Calculated properties

monoclinic ZrO2, N(O)–C(O) complex, charge 0, spin 1/2, on the O site with 4 Zr at a mean 2.21 Å and the O site with 3 Zr at a mean 2.09 Å, about C1 symmetry, nucleus: Zr with 5 O at 2.05 to 2.20 Å, 1 N at 2.11 Å and 1 C at 2.17 Å, 2.11 Å from the atom with the most spin
functional: PBEsol on HSE06 geometries
remark: this charge is never the stable one; the sign means little, as η is near 1
⁹¹Zr nuclear quadrupole coupling constant (NQCC): -27.8 MHz